Simulation summary

At the rev-vdW-DF2//r2SCAN+rVV10 level, the removal of one surface atom as Au(g) on initially bare Au(100), after adsorbing 3.0 I per nm² (1.34 nm² cell) (remark: not checked against measurements; an upper bound) shows a removal energy (at the easiest site found, with any ligands taken from the surface) of 3.36 eV.

At the HSE level, bismuth replacing silicon (Bi_{Si}) in sinoite (disilicon dinitride oxide) (energetically preferred configuration in each charge state) (remark: not checked against measurements) shows a relaxation volume (charge 0) of 13.7 Å³.